Task: estimate the r²SCAN+rVV10 result for tetragonal CdZnTe2 (112) [zincblende (110)] on cubic CdSe (110), coincidence cell 2.
Answer: ideal work of adhesion 0.88 J/m2, shortest cross-interface distance d_min 2.45 Å and interface dipole barrier 0.01 eV

Q: What does r²SCAN give for O-terminated diamond (100) with a HfPd3 overlayer?
A: The interfacial energy γ is -1.74 J/m2.

Task: estimate the r²SCAN with hybrid band edges result for Ge with a Zn0.6Dy0.4O0.87N0.22 overlayer (remark: a learned potential made the glass; this method failed its lab check; 4f levels left out).
Answer: electron injection barrier 0.892 eV and hole injection barrier 1.624 eV

Task: estimate the r²SCAN result for a crystalline W3HfC4 electrode on HfSiO4, with 2 interfacial O atoms per nm² (remark: a learned potential made the glass).
Answer: Φm,vac (separated metal slab) 5.493 eV and work of separation with slabs frozen at the interface geometry 2.386 J/m2